DFT results

VZrCN [No. 156]
functional: GGA-PBE
magnetization M: 0.14 μB per atom

FeNiGeO$_{4}$ [No. 62]
functional: PBE+U
magnetization M: 0.00 μB per atom

CuCrO$_{2}$ (copper(I) chromite) [No. 12]
functional: LDA+U
magnetization M: 0.00 μB per atom

Mn$_{5}$FeSn$_{2}$ [No. 38]
functional: AM05
magnetization M: 1.22 μB per atom

Ba3Ru2SnO9 [Cmmm]
functional: GGA-PBEsol
magnetization M: 0.27 μB per atom

RuRhPtNi [No. 47]
functional: revPBE
magnetization M: 0.00 μB per atom

RuCo$_{2}$ [No. 164], lattice parameters set to RuIr$_{2}$ values
functional: GGA-PBE
magnetization M: 1.35 μB per atom

CrPSe$_{4}$, two-dimensional crystal, biaxially strained in plane by +6%
functional: GGA-PBEsol
magnetization M: 0.50 μB per atom

CoPtNi2 [Pmmm]
functional: WC
magnetization M: 0.86 μB per atom

MnPtCoPd [No. 99]
functional: r²SCAN
remark: not the ground state
magnetization M: 1.71 μB per atom

Sr3Co2O5Br2 [I4/mmm]
functional: GGA-PBEsol
remark: doubtful
magnetization M: 0.32 μB per atom

LaCoPS [P4/nmm]
functional: GGA-PBEsol
magnetization M: 0.09 μB per atom

LaFeO$_{3}$ (lanthanum iron oxide) [No. 221]
functional: MS2
magnetization M: 0.20 μB per atom
experiment: LaFeO3 (orthorhombic perovskite, Pnma): saturation moment per atom 0.0088 μB (single crystal, in a saturating field, weak ferromagnetic moment of canted antiferromagnet, bulk)

FeCuIr4Se8 [F-43m], +1% uniaxial strain along [001]
functional: DFT-LDA
remark: not the ground state
magnetization M: 0.28 μB per atom

AgFe6VO12 [P-1]
functional: PBE+U
magnetization M: 0.00 μB per atom

MnFePt6 [Fm-3m]
functional: AM05
magnetization M: 1.08 μB per atom

FeZnSSe [No. 8], +2.4% (001) biaxial strain
functional: GGA-PBE
magnetization M: 0.00 μB per atom

Cr3Te4, sheet
functional: WC
magnetization M: 1.43 μB per atom

FeCoPt$_{2}$ [No. 225]
functional: GGA-PBEsol
remark: not the ground state
magnetization M: 1.40 μB per atom

K$_{4}$NiCr$_{2}$O$_{6}$ [No. 12]
functional: PBE+U
magnetization M: 0.00 μB per atom

KCo$_{2}$Cd$_{6}$In$_{3}$ [No. 191]
functional: GGA-PBE
magnetization M: 0.12 μB per atom

CoAuCu [P3m1], at 2.5 GPa
functional: GGA-PBEsol
magnetization M: 0.00 μB per atom

LiFeVF6 [P42nm]
functional: PBE+U
magnetization M: 0.00 μB per atom

MgCoO$_{2}$ [No. 123]
functional: GGA-PBEsol
magnetization M: 0.38 μB per atom

Re$_{2}$Co$_{4}$TlGa [No. 166]
functional: GGA-PBE
remark: not the ground state
magnetization M: 0.47 μB per atom

Co2NiCu [I4/mmm]
functional: GGA-PBE
magnetization M: 0.96 μB per atom

SrMnIn$_{2}$ [No. 129], lattice parameters set to SrMnBi$_{2}$ values
functional: GGA-PBEsol
magnetization M: 0.00 μB per atom

cubic SrVO$_{3}$ [No. 221], -1% (110) biaxial strain
functional: GGA-PBE
remark: doubtful
magnetization M: 0.07 μB per atom

Bi$_{2}$RuAlO$_{6}$ [No. 12]
functional: HSE
magnetization M: 0.11 μB per atom

TiVO$_{4}$ [No. 119], ε_[001] = -1%, uniaxial
functional: GGA-PBE
magnetization M: 0.16 μB per atom

Sr2MnCoO6 [P4/mmm], -2.4% biaxial strain in the (100) plane
functional: DFT-LDA
magnetization M: 0.44 μB per atom

RuRhCo$_{6}$ [No. 25], [010]–[001] shear strain: +3.6%
functional: GGA-PBEsol
magnetization M: 1.10 μB per atom